Computed values

- CrW3 in No. 71: SevenNet-0 (machine-learned potential) bulk modulus 293 GPa
- RuIn2 in No. 123: r2SCAN meta-GGA volume per atom 21.1 Å³ per atom
- MgAl2Se4 in No. 111: DFT (PBEsol) (remark: doubtful) directionally averaged hole effective mass (harmonic mean) 0.845 mₑ
- Ta3Zn in No. 223: revTPSS (remark: doubtful: it includes the strain energy of another functional's geometry) formation energy 0.10 eV atom⁻¹
- HfZr6In in No. 187: LDA+SOC electronic DOS in a window of about ±0.4 eV centered on the Fermi energy 1.070 states/eV per atom
- FeCoNiPt in No. 25, 1 + 1 superlattice: PET-OMat-S (machine-learned potential) G_VRH 94.16 GPa, E_VRH 230.4 GPa, largest normal-mode wavenumber at the simulation cell's Brillouin-zone center 245.2 cm⁻¹, Poisson's ratio (Voigt–Reuss–Hill average) 0.224, isotropic aggregate VP 4.627 km/s, vt (polycrystal) 2.760 km/s
- TiS2 in No. 122: PET-OMat-S (machine-learned potential) formation energy -1.06 eV atom⁻¹ [measured: TiS2 (hexagonal, P-3m1): formation enthalpy = -407.1 kJ/mol (298 K)]
- Dy2VAsO8 in I-4m2, 1 + 1 superlattice: TASK maximum site-projected spin moment 4.836 μ_B
- ScAgCdP2 in No. 156: HSE06 hybrid DFT ρ_calc 5.606 g/cm3, average nearest-neighbour interatomic distance 2.608 Å, unit-cell parameter a 4.084 Å, unit cell dimension c 6.710 Å, mean Sc–neighbor distance (6 nearest neighbors) 2.751 Å
- HfNbPt2Ge2 in No. 31: r2SCAN meta-GGA electronic DOS in a window of about ±0.4 eV centered on the Fermi energy 0.449 states/eV per atom
- LaAgO3 in No. 40: r2SCAN meta-GGA formation energy -2.05 eV atom⁻¹
- hexagonal MgB2: WC electronic DOS in a window of about ±0.4 eV centered on the Fermi energy 0.228 states/eV per atom
- ZrTiAl6 in No. 129, 2 + 2 superlattice: DFT-LDA θD from elastic constants 631.2 K
- Be8CoIrAl2 in No. 115, 2 + 2 superlattice: r2SCAN meta-GGA optical transition energy (median) 2.977 eV
- Rh6IrPt in P4/mmm, 1 + 1 superlattice: rSCAN electronic DOS in a window of about ±0.4 eV centered on the Fermi energy 1.341 states/eV per atom
- ZrSeHI, two-dimensional crystal, two layers, parallel, Se over H: r²SCAN+D3(BJ) binding energy per unit area between the two layers 0.315 J/m²